Calculated properties

Task: estimate the AM05 result for In3GaAsBi3 (space group Pmm2).
Answer: mean atomic volume 35 Å3/atom

Task: estimate the PET-OMAD-S (machine-learned potential) result for AlTa (space group R-3m).
Answer: mean atomic volume 17 Å3/atom

Task: estimate the DFT-PBE result for AgMo6S8 (space group R-3).
Answer: mean atomic volume 18 Å3/atom

Task: estimate the PBE+D3(BJ) result for MoSSe (space group P63mc).
Answer: mean atomic volume 18 Å3/atom